Calculated properties

Task: estimate the r2SCAN+rVV10 result for Ag2 Ga1 Sc1 Se4 (I-4, no. 82).
Answer: rms vibrational amplitude of silver along a single axis at T = 0 K 0.060 Å, rms vibrational amplitude of scandium along a single axis at T = 0 K 0.052 Å, rms vibrational amplitude of gallium along a single axis at T = 0 K 0.048 Å and rms vibrational amplitude of selenium along a single axis at T = 0 K 0.050 Å

Q: What does r2SCAN with HSE06 band edges give for the point defect Al(Sn) in KTP-type KSnO(PO4) (site 4a at 0.25 0.75 0.8, in the growth that favours it most)?
A: The E_form (EF at midgap) is 0.85 eV.

Task: estimate the DFT-r2SCAN result for β-MgMoO4 (C2/m) (at 300 K).
Answer: phononic part of the thermal conductivity for heat flow along the crystallographic a axis 2.4 W m⁻¹ K⁻¹, κL along b 2.0 W m⁻¹ K⁻¹ and lattice thermal conductivity along the c axis 2.3 W m⁻¹ K⁻¹

Q: What does r2SCAN+U+rVV10 give for C1 Ni1 O5 (P1, no. 1)?
A: The net magnetic moment μ is 0.00 μB/atom.

Q: What does HSE06 + spin-orbit coupling give for hole transport in Cu1 Na1 O2 (C2/m, no. 12)?
A: The thermoelectric power (TEP) at 600 K with doping of 1e+18 per cubic centimetre is 832 μV/K, the thermoelectric power (TEP) at 600 K with doping of 1e+19 per cubic centimetre is 634 μV/K, the thermoelectric power (TEP) at 600 K with doping of 1e+20 per cubic centimetre is 437 μV/K and the thermoelectric power (TEP) at 600 K with doping of 1e+21 per cubic centimetre is 252 μV/K.

Q: What does r2SCAN with HSE06 band edges give for the point defect Al(Sn) in O8 P2 Sn1 Sr1 (C2/c, no. 15) (in the growth that favours it most) (remark: further charges may be stable)?
A: The charge-state 0 formation energy (EF at the VB maximum) is 1.21 eV.

Q: What does r2SCAN + spin-orbit coupling give for Cu3 Ni3 S8 (R-3m, no. 166)?
A: The nickel orbital moment m_orb for S ∥ c is 0.025 μ_B.

Task: estimate the r2SCAN with HSE06 band edges result for interstitial Ba in BaSr3O4 (Cmmm) (in the growth that favours it most).
Answer: charge-state +2 formation energy (EF at the VB maximum) -1.90 eV

Q: What does r2SCAN with HSE06 band edges give for the point defect Si(V) in O4 V1 Y1 (Cmcm, no. 63) (in the growth that favours it most) (remark: further charges may be stable)?
A: The charge-state 0 formation energy (EF at the VB maximum) is 2.44 eV and the charge-state -1 formation energy (EF at the VB maximum) is 3.65 eV.

Task: estimate the DFT-HSE06 result for NbO2 (P21/c).
Answer: calculated smallest direct band-gap energy Eg,dir 0.90 eV

Q: What does DFT-r2SCAN give for B1 Fe1 (I4_1/amd, no. 141)?
A: The normalized volume derivative of the magnetic moment, (V/M)(dM/dV) is 1.26.

Task: estimate the r2SCAN with hybrid band edges result for an amorphous Ti0.7Si0.3O1.22N0.52 gate dielectric on GaN (remark: a learned potential made the glass; this method missed its lab check).
Answer: VBO (barrier for holes from the semiconductor into the insulator) 0.149 eV

Task: estimate the DFT-r2SCAN result for O1 Zn1 (P6_3mc, no. 186).
Answer: u_rms of Zn along c at 298 K 0.089 Å, rms vibrational amplitude of zinc in a direction perpendicular to c at 298 K 0.087 Å, u_rms of O along c at 298 K 0.086 Å and rms vibrational amplitude of oxygen in a direction perpendicular to c at 298 K 0.084 Å

Task: estimate the r2SCAN+rVV10 with HSE06 band edges result for F-43m InP(110) on I4/mmm Bi2O2Se(103).
Answer: Ec(film) - Ec(substrate) 0.70 eV

Q: What does DFT-r2SCAN give for the 193Ir Mössbauer effect in Al1 Ir1 Mn1 O6 (P-31c, no. 163)?
A: The chemical isomer shift of Ir relative to iridium metal is 0.08 mm/s, the Mössbauer quadrupole splitting of iridium is 2.47 mm/s, the electric field gradient (EFG) Vzz at iridium nuclei is 16.0 ×10²¹ V/m² and the ηQ(Ir) is 0.00.

Task: estimate the r2SCAN+rVV10 with HSE06 band edges result for the point defect Mn(Mg) in Ca5 Mg1 Te6 (C2/m, no. 12) (in the growth that favours it most).
Answer: E_form (EF at midgap) 0.20 eV

Q: What does r2SCAN+rVV10 shifted to the HSE06 gap give for K2 Pb2 S1 Se2 (C2/m, no. 12)?
A: The α_dir(589 nm) is 4.0 per μm.

Task: estimate the r2SCAN + spin-orbit coupling result for ScCrPd6 (P4/mmm).
Answer: chromium orbital moment m_orb for S ∥ c 0.003 μ_B and orbital magnetic moment of chromium with spins along the a axis -0.003 μ_B

Task: estimate the DFT-r2SCAN result for B1 Y1 (P4/mmm, no. 123).
Answer: average Bader volume of Y 23.1 Å^3 and average Bader volume of B 13.9 Å^3

Task: estimate the DFT-r2SCAN result for the 193Ir Mössbauer effect in Ga9 Ir2 (P2_1/c, no. 14).
Answer: Mössbauer quadrupole splitting of iridium 0.75 mm/s, electric field gradient (EFG) Vzz at iridium nuclei 4.42 ×10²¹ V/m² and ηQ(Ir) 0.79

Task: estimate the r2SCAN + spin-orbit coupling result for C1 Fe2 Zn1 (R-3m, no. 166).
Answer: iron orbital moment m_orb for S ∥ c 0.018 μ_B and orbital magnetic moment of iron with spins along the a axis 0.031 μ_B

Q: What does r2SCAN with HSE06 band edges give for the point defect W(Nb) in Ga1 Nb1 O6 Sr2 (I4/m, no. 87) (remark: further charges may be stable)?
A: The PL FWHM (300 K, hole capture, initial charge 0) is 0.70 eV.

Task: estimate the DFT-r2SCAN result for Ir6 Mn2 Ru1 (P-1, no. 2).
Answer: ηQ(Ru) 0.36

Q: What does r2SCAN + spin-orbit coupling give for Cu1 Mn1 Pt6 (P4/mmm, no. 123)?
A: The manganese orbital moment m_orb for S ∥ c is 0.028 μ_B and the orbital magnetic moment of manganese with spins along the a axis is 0.030 μ_B.

Task: estimate the DFT-HSE06 result for the point defect H(i) in As4 Be1 Mg1 Sn2 (I-4, no. 82).
Answer: E(1-/1+) - E_VBM 0.92 eV and E_CBM - E(1-/1+) 0.35 eV

Task: estimate the DFT-r2SCAN result for As1 Pt2 Y5 (I4/mcm, no. 140).
Answer: number of electrons outside the atoms per formula unit 0.20

Task: estimate the HSE06 + spin-orbit coupling result for As1 Ru1 Sb1 (Pmn2_1, no. 31).
Answer: a-axis electrical conductivity per relaxation time σ/τ of the undoped material at 300 K 2e-06 ×10¹⁸ per Ω m s, a-axis electrical conductivity per relaxation time σ/τ of the undoped material at 600 K 0.0080 ×10¹⁸ per Ω m s, a-axis electrical conductivity per relaxation time σ/τ of the undoped material at 900 K 0.18 ×10¹⁸ per Ω m s, b-axis electrical conductivity per relaxation time σ/τ of the undoped material at 300 K 2.2e-06 ×10¹⁸ per Ω m s, b-axis electrical conductivity per relaxation time σ/τ of the undoped material at 600 K 0.0081 ×10¹⁸ per Ω m s and b-axis electrical conductivity per relaxation time σ/τ of the undoped material at 900 K 0.17 ×10¹⁸ per Ω m s

Q: What does r2SCAN+rVV10 give for Cl1 H2 Lu1 O2 (P2_1/m, no. 11) (at 300 K)?
A: The heat-capacity-weighted anharmonic linewidth-to-frequency ratio in percent is 1.8.

Q: What does DFT-r2SCAN give for N1 Sr1 (C2/m, no. 12)?
A: The rms vibrational amplitude of strontium along a single axis at T = 0 K is 0.041 Å and the rms vibrational amplitude of nitrogen along a single axis at T = 0 K is 0.067 Å.

Task: estimate the DD-RSH-CAM result for the point defect V(O) in H3 N1 Na1 O3 P1 (P6_3, no. 173) (remark: further charges may be stable).
Answer: E(0/2+) - E_VBM 4.53 eV and E_CBM - E(0/2+) 5.46 eV

Q: What does DFT-r2SCAN give for Pt2SnBi (Pmmn)?
A: The electric field gradient (EFG) Vzz at platinum nuclei is -17.2 ×10²¹ V/m² and the ηQ(Pt) is 0.10.

Task: estimate the DFT-r2SCAN result for the 193Ir Mössbauer effect in Al2 Co1 Ir2 Zn1 Zr3 (Amm2, no. 38).
Answer: Mössbauer quadrupole splitting of iridium 5.90 mm/s, electric field gradient (EFG) Vzz at iridium nuclei 38.1 ×10²¹ V/m² and ηQ(Ir) 0.14